Computed values

compound, symmetry, functional, result
Tc3Ta5, "P4/mmm, tetragonal", DFT (r2SCAN), interband ε2 (0.5 eV) 34; interband ε2 (0.75 eV) 20; interband ε2 (1 eV) 16; interband ε2 (1.25 eV) 17; interband ε2 (1.5 eV) 20; interband ε2 (2 eV) 35
Nb5W4Mo, P4/mmm, DFT (r2SCAN), interband ε2 (0.5 eV) 44; interband ε2 (0.75 eV) 29; interband ε2 (1 eV) 24; interband ε2 (1.25 eV) 24; interband ε2 (1.5 eV) 26; interband ε2 (2 eV) 18
PtFeV2, "P4/mmm, tetragonal", DFT (r2SCAN), interband ε2 (3 eV) 24; interband ε2 (5 eV) 9.7
CuMg2Ca2, "Ibam, orthorhombic", DFT (r2SCAN), interband ε2 (3 eV) 2.7; interband ε2 (5 eV) 2.5
Y2Rh4Ga3, Cmce, DFT (r2SCAN), interband ε2 (3 eV) 13; interband ε2 (5 eV) 7.5
Al3V4Ti2C3, "C2/c, monoclinic", DFT (r2SCAN), interband ε2 (0.5 eV) 54; interband ε2 (0.75 eV) 35; interband ε2 (1 eV) 32; interband ε2 (1.25 eV) 23; interband ε2 (1.5 eV) 17; interband ε2 (2 eV) 17
MgK2Br6, "C2/m, monoclinic", r2SCAN+rVV10, interband ε2 (0.5 eV) 0.00; interband ε2 (0.75 eV) 0.03; interband ε2 (1 eV) 0.31; interband ε2 (1.25 eV) 0.20; interband ε2 (1.5 eV) 0.18; interband ε2 (2 eV) 0.16
V4FeGaC2, P-6m2, DFT (r2SCAN), interband ε2 (0.5 eV) 64; interband ε2 (0.75 eV) 39; interband ε2 (1 eV) 33; interband ε2 (1.25 eV) 36; interband ε2 (1.5 eV) 39; interband ε2 (2 eV) 24